{"compound": "Si-CH3-terminated amorphous SiO2 (4.1 groups per nm²)", "system": "reaction HfCl4 → HfCl3* + Cl*, A = 1.45 nm², P = 10 Pa", "method": "transition-state theory on rev-vdW-DF2//r²SCAN+rVV10", "remark": "this method missed its lab check on sticking probabilities; an unconfirmed saddle; may include the release of crowding strain; one patch of a glass that a learned potential made; the slab may have a lower form; with estimated vibrations", "log10 of the rate constant of the reaction from the adsorbed state in s⁻¹ (250 °C)": -4.3}
{"compound": "amorphous Si3N4 with 4.3 NH2 and 4.3 NH per 100 Å² of surface", "system": "reaction HCOOH → O2CH* + H* (by O-H scission, opening one of the surface's Si-N bonds), A = 1.16 nm², P = 10 Pa", "method": "transition-state theory on rev-vdW-DF2//r²SCAN+rVV10", "remark": "this method missed its lab check on sticking probabilities; its edge-sharing tetrahedra may be unusually reactive; one patch of a glass that a learned potential made; the saddle may be that of another motion; the slab has a lower form; with estimated vibrations", "log10 of the rate constant of the reaction from the adsorbed state in s⁻¹ (250 °C)": 9.5}
{"compound": "amorphous HfO2 with 6.7 OH per nm²", "system": "reaction [C2F3O2]* + Hf(NMe2)4 → NMe2* + [C2F3O2]Hf(NMe2)3* (Hf(NMe2)4 = tetrakis(dimethylamido)hafnium) at a full inhibitor layer of CF3COOH (bound by CF3COOH + OH* → C2O2F3* + H2O; 4.2 per nm²), less one molecule per cell,, 1.19 nm² cell, gas at 10 Pa", "method": "transition-state theory on ωB97M-V//r²SCAN+rVV10", "remark": "not checked against measurements; from a constrained structure, not a true saddle; one patch of a glass that a learned potential made; the constraint may raise the top; with estimated vibrations", "log10 of the rate constant of the reaction from the adsorbed state in s⁻¹ (250 °C)": 3.1}